First-principles data

- PtAg<sub>3</sub> [No. 221], Lu incorporated on the Pt sublattice, 1 out of 8: HSE06 hybrid DFT (remark: doubtful: it includes the strain energy of another functional's geometry) substitution energy E<sub>sub</sub> -0.49 eV
- CsScS<sub>2</sub> [No. 160]: HSE06 hybrid DFT calculated smallest direct gap 3.339 eV
- Mg4IrPtSn2 [P-6m2], Mn substituting for Ir, 1 in 4: PET-OMat-S (machine-learned potential) substitution energy E<sub>sub</sub> 2.04 eV
- In4SbTe3 [I4/mmm], (100) surface, 6.1 Å film: PET-OMAD-S (machine-learned potential) γ<sub>surf</sub> 0.16 J m⁻²
- YbHg<sub>2</sub> [No. 191], (11-20) slab, 9.7 Å slab: HSE03 (remark: doubtful: it includes the strain energy of another functional's geometry) γ<sub>surf</sub> 0.74 J m⁻²
- InGaS<sub>2</sub> [No. 15], (010) slab, 11.9 Å slab: HSE06 hybrid DFT calculated smallest direct gap 0.841 eV
- ScPt2Si2 [P4/nmm], (100) surface, 9.7 Å film: DFT (PBEsol) γ<sub>surf</sub> 1.75 J m⁻²
- Al<sub>4</sub>NP<sub>3</sub> [No. 160], Sb incorporated on the P sublattice (site 3 of 3), 1 out of 12: r2SCAN meta-GGA cell length a 3.720 Å, unit cell dimension c 36.67 Å, average distance from the impurity site to the 4 nearest atoms 2.518 Å, relative variation of the volume per atom 2.589 %
- HfTi4Te10 [P-3m1], neutral Te vacancy (site 5 of 5), 45-atom cell: optB88-vdW DOS within ~0.4 eV of E<sub>F</sub> 0.564 states/eV per atom
- MgHg<sub>4</sub>STe<sub>4</sub> [No. 119], (100) slab, 6.8 Å slab: r²SCAN+D3(BJ)-ATM E<sub>vac</sub> − E<sub>CBM</sub> 4.31 eV
- Ti<sub>2</sub>Pt<sub>3</sub>S<sub>5</sub>Se<sub>5</sub> [No. 156], neutral S vacancy (site 2 of 5), supercell of 45 atoms: HSE06+D3(BJ) (remark: doubtful: the average over energy may be far from the value at the Fermi level itself, and can even change the other way) DOS within ~0.4 eV of E<sub>F</sub> 0.174 states/eV per atom
- ZnCN<sub>2</sub> [No. 122], (110) slab, 6.2 Å slab: r2SCAN meta-GGA (remark: doubtful: the cells may differ in a second way, such as a distortion that only some of them made, so their differences needn't come from the stated change) ionization potential (IP) 6.41 eV
- HgZn<sub>2</sub>Se<sub>3</sub> [No. 9]: r2SCAN meta-GGA atomic volume 24.7 Å^3/atom
- AuCoS<sub>2</sub> [No. 13], (010) slab, 16.6 Å slab: HSE06 hybrid DFT calculated band gap 0.68 eV
- HfSnGe2O8 [Cmmm]: SevenNet-0 (machine-learned potential) atomic volume 11.2 Å^3/atom
- Pb<sub>3</sub>Zn<sub>2</sub>S<sub>5</sub> [No. 12], (010) slab, 8.2 Å slab: vdW-DF2 E<sub>vac</sub> − E<sub>CBM</sub> 3.90 eV
- Zr2Pd2Au [Cmcm], (001) surface, 7.3 Å film: r²SCAN+D3(BJ)-ATM+SOC (remark: doubtful: it includes the strain energy of another functional's geometry) γ<sub>surf</sub> 1.72 J m⁻²
- RbSn2Cl5 [I4/mcm], Ga substituting for Sn, 25% Ga: DFT (PBEsol) net spin magnetic moment per cell 1 μ_B, largest atomic spin magnetic moment 0.376 μ_B
- Hf<sub>4</sub>Pt<sub>2</sub>NiPdGe<sub>4</sub> [No. 8]: DFT (PBEsol) hole effective mass (harmonic mean over directions) 0.453 m0, formation energy referenced to the R3m phases of Hf<sub>2</sub>PtNiGe<sub>2</sub> and Hf<sub>2</sub>PtPdGe<sub>2</sub> 1.677 meV/atom
- LaNbO<sub>4</sub> [No. 88], Ce incorporated on the La sublattice, dopant: Ce, 25%: PBE0-1/3 net spin magnetic moment per cell 1 μ_B, largest atomic spin magnetic moment 0.954 μ_B
- Au<sub>12</sub>CuIn<sub>3</sub> [No. 123], Pb incorporated on the In sublattice (site 1 of 2), 1 out of 6: OFR2 DOS within ~0.4 eV of E<sub>F</sub> 0.333 states/eV per atom
- Ga<sub>3</sub>PAsSb [No. 31], neutral Sb vacancy, supercell of 24 atoms: r2SCAN meta-GGA mean outward relaxation of the nearest neighbours around the defect -0.175 Å, largest displacement magnitude among host-lattice atoms 0.609 Å
- K<sub>3</sub>ScCl<sub>6</sub> [No. 148], Y incorporated on the Sc sublattice, 1 out of 4: HSE06 hybrid DFT substitution energy E<sub>sub</sub> -0.69 eV
- Mg2Ir2Al [Immm], (010) surface, 5.6 Å film: v2-sregTM WF 3.89 eV
- HfFePtAl [No. 216], (110) slab, 6.6 Å slab: mBEEF spin polarization P close to the Fermi level -26.52 %, largest atomic spin magnetic moment 2.622 μ_B
- Ti<sub>3</sub>GaN [No. 166]: DFT (PBEsol) cell length a 5.756 Å, unit cell dimension c 7.029 Å, calculated density 5.616 g/cm³, avg. NN distance r<sub>NN</sub> 2.201 Å, average distance between Ga and its 12 nearest neighbours 2.875 Å
- Sn2GeSiO8 [Imm2], Bi substituting for Sn (site 2 of 2), 1 in 8: HLE17 calculated largest energy gap near the Fermi level 1.206 eV, calculated E<sub>gap</sub> (HOMO-LUMO) 0.000 eV
- MgCd5S4Te2 [P3m1], neutral S vacancy (site 4 of 4), 36-atom cell: HSE06 hybrid DFT calculated largest energy gap near the Fermi level 1.153 eV, calculated E<sub>gap</sub> (HOMO-LUMO) 1.153 eV
- Bi<sub>12</sub>SnO<sub>20</sub> [No. 197], P incorporated on the O sublattice (3-fold site), 1 out of 20: DFT-LDA net spin magnetic moment per cell 0.999 μ_B, largest atomic spin magnetic moment 0.299 μ_B
- RhPtSi [No. 216], Ir incorporated on the Pt sublattice, 1 out of 8: r2SCAN meta-GGA cell length a 5.616 Å, average distance from the impurity site to the 4 nearest atoms 2.388 Å, relative variation of the volume per atom -0.211 %
- Pd<sub>7</sub>Al<sub>3</sub> [No. 12], (110) slab, 15.4 Å slab: DFT (PBEsol) γ<sub>surf</sub> 1.92 J m⁻²
- Ti<sub>2</sub>NbMoC<sub>4</sub> [No. 166], (11-20) slab, 4.6 Å slab: HISS WF 4.13 eV